Computed values

r2SCAN+rVV10 predicts that the etch step (*O)3SiF + HF(g) → (*O)2SiF2 + *OH (HF breaking the Si-O back bond; biaxially strained by +2%) on α-cristobalite SiO2(101) surface with 4.9 single silanols/nm² (1.70 nm² cell) has a Si-F distance at the transition state (a bond that the reaction forms) of 1.90 Å, a O-H distance at the transition state (a bond that the reaction forms) of 1.15 Å, a scissile F–H bond length in the transition structure of 1.21 Å, a scissile Si–O bond length in the transition structure of 1.76 Å and a ν_imag(TS) (lower bound) of 630 cm-1.